First-principles data

When Co4CuSe8 (F-43m) is calculated with r2SCAN+rVV10, the density of states within about 0.4 eV of the Fermi energy is 0.509 states/eV per atom.
We ran r2SCAN+SOC on a MoRh<sub>4</sub>Zr<sub>5</sub>(110) slab (P4/mmm) (4.7 Å film) and found that its workfunction is 3.81 eV.
We ran r2SCAN+SOC on a HfPtSi(010) slab (P2<sub>1</sub>/m) (7.8 Å film) and found that its workfunction is 4.56 eV.
We ran DFT (LDA) on a neutral La vacancy (VLa) (14-fold site) in AgLa<sub>4</sub>Mg<sub>3</sub> (P4/mmm) (32-atom cell) and found that its density of states within about 0.4 eV of the Fermi energy is 0.991 states/eV per atom.
We ran SevenNet-0+D3(BJ) (machine-learned potential) on GeMg<sub>2</sub>O<sub>4</sub> (P-3m1) and found that its C<sub>44</sub> is 60.85 GPa, its largest normal-mode wavenumber at the simulation cell's Brillouin-zone center is 768.2 cm⁻¹, its Poisson's ratio (Voigt–Reuss–Hill average) is 0.273, its polycrystalline longitudinal sound velocity is 7.049 km s⁻¹, its transverse elastic wave velocity in the polycrystal is 3.939 km s⁻¹ and its Debye characteristic temperature from elastic data is 585.7 K. Experiment gives GeMg2O4 (olivine structure, Pnma) a longitudinal speed of sound of 7.31 km/s (polycrystal, bulk density 4.038 g/cm3) and a transverse speed of sound of 4.4 km/s (polycrystal, bulk density 4.028 g/cm3).
We ran DFT-PBEsol on the (10-10) surface of ZrCoGa (P-62m) (19.8 Å film) and found that its workfunction is 4.11 eV.
We ran DFT-PBEsol on Ga at the Sn position (GaSn) (site 1 of 2) in CaSn<sub>2</sub>SrTe<sub>4</sub> (P2/m) (1 in 8) and found that its substitution energy is 0.78 eV.
We ran WC on an AlCa<sub>6</sub>Zn(100) slab (I4/mmm) (7.9 Å film) (remark: doubtful) and found that its density of states within about 0.2 eV of the Fermi energy is 1.036 states/eV per atom.
When Ga at the Al position (GaAl) (next to 6 Al, 2 Pt and 6 Ru) in Al<sub>4</sub>PtRu<sub>3</sub> (Pmmm) (1 in 16) is calculated with DFT-PBEsol, the substitution energy is 0.71 eV.
When CaGe<sub>2</sub>O<sub>7</sub>Zr (C2) is calculated with DFT-HSE06, the theoretical bandgap energy is 5.97 eV.
We ran DFT-HSE06 on BaPt<sub>2</sub>Sn<sub>6</sub>Sr (Amm2) and found that its cell volume per atom is 26.5 Å3/atom.
When B2 IrAl (Pm-3m) is calculated with BEEF-vdW, the density of states within about 0.4 eV of the Fermi energy is 0.380 states/eV per atom.